Calculations on rhombohedral Cd1 Pb1 (11-20) (R-3m) (slab thickness = 6.8 Å) with PBEsol yield a density of states within about 0.2 eV of the Fermi energy of 0.454 states/eV per atom.
Calculations on orthorhombic Au3 Bi1 (100) (Pmmn) (slab thickness = 4.6 Å) with PBEsol yield a workfunction of 5.1 eV.
With PBE, we obtain for monoclinic Pb5 S4 Se1 (C2/m) a calculated widest DOS gap near the Fermi level E_F of 0.226 eV and a calculated gap between the highest occupied and lowest unoccupied levels of 0.226 eV.
With PBEsol, we obtain for a neutral tungsten vacancy (V_W) in trigonal N1 W1 (P-3m1) (W-rich environment, 36 atoms per supercell) an E_form of -0.7 eV.
With PBEsol, we obtain for tetragonal Co1 Fe2 Mn1 (110) (P4mm) (slab thickness = 3.9 Å) a total magnetic moment per atom of 2.7 Bohr magnetons per atom.
With r2SCAN, we obtain for a phosphorus dopant on a sulfur site (P_S) in trigonal Mo1 Nb1 S1 Se3 (P3m1) (1/4 substitution) (remark: doubtful: it includes the strain energy of another functional's geometry) a ΔE_sub of 1.8 eV.
With PBEsol, we obtain for a two-dimensional structure of S1 Se4 Te3 Zr4 an average distance from each atom to its closest neighbor of 2.677 Å, a vertical distance between the top and bottom atoms of 3.440 Å, a lattice parameter along the a axis of 7.552 Å and an average distance d_avg from Zr to the 6 nearest atoms of 2.739 Å.
Calculations on rhombohedral C1 Ge1 Si2 (11-20) (R3m) (slab thickness = 8.4 Å) with PBEsol yield a surface energy σ of 0.6 J/m2.